DFT results

AlPt6Zr (P4/mmm) / MACE-MPA-0 (machine-learned potential) / K0: 235 GPa